Simulation summary

crystal & space group & method & remark & SrI$_{2}$–CaI$_{2}$ mixing energy (P$\bar{6}$2m endmembers as reference) [meV per atom] \\
\hline
Sr$_{2}$CaI$_{6}$ & P$\bar{6}$2m, no. 189 & r2SCANh & doubtful: it includes the strain energy of another functional's geometry & -7.888 \\